Calculated properties

TiLaGe3 (space group #194); r²SCAN; La 5d projected DOS at the Fermi level (states/eV per La atom): 0.15; La 4f projected DOS at the Fermi level (states/eV per La atom): 0.081; Ti 3d projected DOS at the Fermi level (states/eV per Ti atom): 0.55; Ge 4s projected DOS at the Fermi level (states/eV per Ge atom): 0.017; Ge 4p projected DOS at the Fermi level (states/eV per Ge atom): 0.12
In3AgLa2 (space group #8); r²SCAN; La 5d projected DOS at the Fermi level (states/eV per La atom): 1.12; La 4f projected DOS at the Fermi level (states/eV per La atom): 0.084; Ag 4d projected DOS at the Fermi level (states/eV per Ag atom): 0.050; In 5s projected DOS at the Fermi level (states/eV per In atom): 0.026; In 5p projected DOS at the Fermi level (states/eV per In atom): 0.31
ZnFe4Nb (space group #216); r²SCAN; Nb 4d projected DOS at the Fermi level (states/eV per Nb atom): 0.37; Fe 3d projected DOS at the Fermi level (states/eV per Fe atom): 0.39; Zn 3d projected DOS at the Fermi level (states/eV per Zn atom): 0.011
CuAsO3 (space group #148); r²SCAN; Cu 3d projected DOS at the Fermi level (states/eV per Cu atom): 0.38; As 4s projected DOS at the Fermi level (states/eV per As atom): 0.001; As 4p projected DOS at the Fermi level (states/eV per As atom): 0.001; O 2p projected DOS at the Fermi level (states/eV per O atom): 0.017
AuAgNb (space group #129); r²SCAN; Nb 4d projected DOS at the Fermi level (states/eV per Nb atom): 0.63; Ag 4d projected DOS at the Fermi level (states/eV per Ag atom): 0.030; Au 5d projected DOS at the Fermi level (states/eV per Au atom): 0.077
AlZn2Pd8 (space group #12); r²SCAN; Pd 4d projected DOS at the Fermi level (states/eV per Pd atom): 0.28; Zn 3d projected DOS at the Fermi level (states/eV per Zn atom): 0.006; Al 3p projected DOS at the Fermi level (states/eV per Al atom): 0.31
LaSr5Te6 (space group #12); r2SCAN+rVV10; Sr 4d projected DOS at the Fermi level (states/eV per Sr atom): 0.33; La 5d projected DOS at the Fermi level (states/eV per La atom): 0.97; La 4f projected DOS at the Fermi level (states/eV per La atom): 0.13; Te 5s projected DOS at the Fermi level (states/eV per Te atom): 0.001; Te 5p projected DOS at the Fermi level (states/eV per Te atom): 0.029
Al4AuBa3 (space group #59); r²SCAN; Ba 5d projected DOS at the Fermi level (states/eV per Ba atom): 0.30; Au 5d projected DOS at the Fermi level (states/eV per Au atom): 0.089; Al 3p projected DOS at the Fermi level (states/eV per Al atom): 0.38
Ga6La2Ba (space group #191); r²SCAN; Ba 5d projected DOS at the Fermi level (states/eV per Ba atom): 0.72; La 5d projected DOS at the Fermi level (states/eV per La atom): 1.05; La 4f projected DOS at the Fermi level (states/eV per La atom): 0.082; Ga 4s projected DOS at the Fermi level (states/eV per Ga atom): 0.012; Ga 4p projected DOS at the Fermi level (states/eV per Ga atom): 0.34
NdFe4Al8 (space group I4/mmm); r²SCAN; Nd 5d projected DOS at the Fermi level (states/eV per Nd atom): 0.59; Fe 3d projected DOS at the Fermi level (states/eV per Fe atom): 1.01; Al 3p projected DOS at the Fermi level (states/eV per Al atom): 0.20
Co3Ge (space group #221); r²SCAN; Co 3d projected DOS at the Fermi level (states/eV per Co atom): 0.72; Ge 4s projected DOS at the Fermi level (states/eV per Ge atom): 0.078; Ge 4p projected DOS at the Fermi level (states/eV per Ge atom): 0.29
Zn2Cu3La (space group #65); r²SCAN; La 5d projected DOS at the Fermi level (states/eV per La atom): 1.40; La 4f projected DOS at the Fermi level (states/eV per La atom): 0.10; Cu 3d projected DOS at the Fermi level (states/eV per Cu atom): 0.11; Zn 3d projected DOS at the Fermi level (states/eV per Zn atom): 0.011
ZnCu6Pt5 (space group #71); r²SCAN; Pt 5d projected DOS at the Fermi level (states/eV per Pt atom): 0.37; Cu 3d projected DOS at the Fermi level (states/eV per Cu atom): 0.18; Zn 3d projected DOS at the Fermi level (states/eV per Zn atom): 0.005
InRh3Hf2 (space group #123); r²SCAN; Hf 5d projected DOS at the Fermi level (states/eV per Hf atom): 0.46; Rh 4d projected DOS at the Fermi level (states/eV per Rh atom): 0.48; In 5s projected DOS at the Fermi level (states/eV per In atom): 0.094; In 5p projected DOS at the Fermi level (states/eV per In atom): 0.26
Ga4RuY2Ge2 (space group #139); r²SCAN; Y 4d projected DOS at the Fermi level (states/eV per Y atom): 0.49; Ru 4d projected DOS at the Fermi level (states/eV per Ru atom): 0.46; Ga 4s projected DOS at the Fermi level (states/eV per Ga atom): 0.044; Ga 4p projected DOS at the Fermi level (states/eV per Ga atom): 0.26; Ge 4s projected DOS at the Fermi level (states/eV per Ge atom): 0.012; Ge 4p projected DOS at the Fermi level (states/eV per Ge atom): 0.30
Ir2RhO6 (space group #150); r²SCAN; Rh 4d projected DOS at the Fermi level (states/eV per Rh atom): 0.70; Ir 5d projected DOS at the Fermi level (states/eV per Ir atom): 0.82; O 2p projected DOS at the Fermi level (states/eV per O atom): 0.31
ZnIr4 (space group #87); r²SCAN; Ir 5d projected DOS at the Fermi level (states/eV per Ir atom): 0.56; Zn 3d projected DOS at the Fermi level (states/eV per Zn atom): 0.018
Ga4FeSr (space group #51); r²SCAN; Sr 4d projected DOS at the Fermi level (states/eV per Sr atom): 0.22; Fe 3d projected DOS at the Fermi level (states/eV per Fe atom): 0.87; Ga 4s projected DOS at the Fermi level (states/eV per Ga atom): 0.042; Ga 4p projected DOS at the Fermi level (states/eV per Ga atom): 0.21
Sn3Ti5O (space group #193); r²SCAN; Ti 3d projected DOS at the Fermi level (states/eV per Ti atom): 1.00; Sn 5s projected DOS at the Fermi level (states/eV per Sn atom): 0.005; Sn 5p projected DOS at the Fermi level (states/eV per Sn atom): 0.067; O 2p projected DOS at the Fermi level (states/eV per O atom): 0.096
MgCo3In2 (space group P4/mmm); r²SCAN; Co 3d projected DOS at the Fermi level (states/eV per Co atom): 0.54; In 5s projected DOS at the Fermi level (states/eV per In atom): 0.013; In 5p projected DOS at the Fermi level (states/eV per In atom): 0.15
MgRh3Ga2 (space group P6/mmm); r²SCAN; Rh 4d projected DOS at the Fermi level (states/eV per Rh atom): 0.81; Ga 4s projected DOS at the Fermi level (states/eV per Ga atom): 0.073; Ga 4p projected DOS at the Fermi level (states/eV per Ga atom): 0.29
YZnGa (space group P63/mmc); r²SCAN; Y 4d projected DOS at the Fermi level (states/eV per Y atom): 0.80; Zn 3d projected DOS at the Fermi level (states/eV per Zn atom): 0.015; Ga 4s projected DOS at the Fermi level (states/eV per Ga atom): 0.006; Ga 4p projected DOS at the Fermi level (states/eV per Ga atom): 0.23
CoSi (space group #12); r²SCAN; Co 3d projected DOS at the Fermi level (states/eV per Co atom): 0.58; Si 3p projected DOS at the Fermi level (states/eV per Si atom): 0.091
Li7CuSi2 (space group Pnma); r²SCAN; Cu 3d projected DOS at the Fermi level (states/eV per Cu atom): 0.048; Si 3p projected DOS at the Fermi level (states/eV per Si atom): 0.30